First-principles data

With r2SCAN, we obtain for an oxygen vacancy with F added, close to the interface between Al₂O₃ and As-terminated In₀.₅Ga₀.₅As(001) (5.2 Å deep in a-Al₂O₃ from interface 1 (top As-terminated (001) surface of In₀.₅Ga₀.₅As)) (remark: one site in one model; a lower structure may be missing; not checked against measurements) a F passivation (binding) energy vs. interstitial F at 4.9 Å depth in amorphous Al₂O₃, E_F − E_V = 0 in In₀.₅Ga₀.₅As, positive if bound of 1.67 eV, a F dissociation energy to an interstitial site 4.9 Å into a-Al₂O₃, midgap E_F of In₀.₅Ga₀.₅As (positive if bound) of 1.67 eV and an E_bind(F) referenced to F interstitial 4.9 Å deep in a-Al₂O₃, E_F = E_C of In₀.₅Ga₀.₅As, positive for binding of 1.67 eV.